lone Ti adatom on biaxially stretched graphene (3% tensile strain) by r2SCAN+rVV10 -> nearest-neighbor C distance at the saddle point of the minimum-barrier hop 2.21 Å, Δz from the clean surface's topmost atom, at the saddle point of the hop with the lowest activation energy 2.12 Å, Bader charge at the saddle point of the lowest-barrier hop 0.72 e, absolute value of the Hirshfeld-projected spin moment on the adatom, easiest-hop TS 2.85 μ_B
otherwise clean GaN(10-10) surface, reaction Al(CH3)2* + H* → AlCH3* + CH4(g) (elimination from an adsorbed fragment; the group's CH3 leaves with the other site's H) at two bonded surface atoms (Ga-H and N-Al(CH3)2), 1.32 nm² cell by HSE06-D3(BJ)//r2SCAN+rVV10 (remark: not checked against measurements; the surface rearranged as it relaxed) -> desorption energy E_des (gaseous product) 0.31 eV